DFT results

| Compound | Space group | System | Method | Nearest-neighbor distance of Pb at the dislocation core, charge state 0 [Å] | Löwdin atomic charge of Pb at the dislocation core (defect charge state 0) [e] | Lowest-energy site to core center distance (q = 0) [Å] | Voronoi excess volume, before segregation, of its most favourable core site at charge 0 [%] |
|---|---|---|---|---|---|---|---|
| Ge | Fd-3m | Pb on Ge's site at the 90° Shockley partial, Burgers vector 1/6⟨112⟩, line along ⟨110⟩, glide plane (111), core structure: glide set, with the double-period reconstruction, one defect per 16.1 Å of line | r2SCAN | 2.68 | 0.17 | 4.2 | 7.2 |